Q: What does PBEsol give for a neutral Ti vacancy in CaLaTi2O6 (R32) (40-atom cell, from the pure elements)?
A: The defect formation energy is 4.0 eV.

Task: estimate the r2SCAN result for a niobium atom occupying a hafnium lattice site (Nb$_{\mathrm{Hf}}$) in MgSc$_{2}$HfO$_{6}$ (R3) (site fraction 1/4).
Answer: lattice parameter a 5.314 angstrom, c 14.14 angstrom, mean dopant-site bond length (CN = 6) 2.064 angstrom and relative change in mean atomic volume -0.345 %

Task: estimate the PBEsol result for a palladium atom occupying a ruthenium lattice site (Pd$_{\mathrm{Ru}}$) in VRuCoSi$_{3}$ (R3m) (site fraction 1/4).
Answer: density of states N(E) averaged over approximately E$_{F}$ ± 0.4 eV 0.638 states/eV per atom

Task: estimate the r²SCAN+D3(BJ)-ATM result for the (11-20) surface of In2Al2BAs5 (R3m) (8.0 Å film).
Answer: theoretical band gap 1.3 eV

Q: What does PET-OMAD-S+D3(BJ) (machine-learned potential) give for an iodine atom occupying a tellurium lattice site (I$_{\mathrm{Te}}$) (site 2 of 3) in Sb$_{4}$Te$_{3}$ (C2/m) (site fraction 1/18)?
A: The substitution energy is -0.3 eV.

Q: What does PBEsol give for neutral antisite tellurium on the antimony sublattice (Te$_{\mathrm{Sb}}$) (next to 2 Se and 4 Te) in a sheet of Sb$_{2}$SeTe$_{2}$ (20 atoms per supercell)?
A: The E$_{vac}$ − E$_{F}$ is 4.4 eV.

Task: estimate the LDA result for a (100) film of MnAl3 (about 9 Å thick, with In for the outermost Al) (remark: doubtful).
Answer: E$_{vac}$ − E$_{F}$ 4.2 eV

Task: estimate the PET-OMat-S (machine-learned potential) result for a neutral Ge-on-Si antisite (site 5 of 14) in GeSi7 (P1) (32-atom cell, Si-rich).
Answer: defect formation energy 0.0 eV

Q: What does r2SCAN give for a tungsten atom occupying a zirconium lattice site (W$_{\mathrm{Zr}}$) in Zr$_{2}$NiZn$_{3}$ (P6$_{3}$/mmc) (site fraction 1/12)?
A: The lattice parameter a is 5.095 angstrom, the c is 8.239 angstrom, the mean dopant-site bond length (CN = 16) is 2.969 angstrom and the relative change in mean atomic volume is -1.363 %.

Task: estimate the PBEsol result for a neutral silicon vacancy (V$_{\mathrm{Si}}$) (site 3 of 5) in ordered W$_{0.8}$Mo$_{0.2}$GeSi (Cm) (30-atom supercell, elemental reference states).
Answer: defect formation energy 2.4 eV

Q: What does HSEsol give for the La$_{6}$CuSe$_{5}$ (010) surface (C2/m) (12.7 Å thick)?
A: The E$_{vac}$ − E$_{F}$ is 2.6 eV.

Task: estimate the r2SCAN result for ordered Ba$_{0.5}$Sr$_{0.5}$Ga$_{3}$Al$_{0.75}$In$_{0.25}$ (I4mm).
Answer: mixing enthalpy with respect to P4mm BaSrGa$_{6}$Al$_{2}$ and P4mm BaSrGa$_{6}$In$_{2}$ -0.782 meV/atom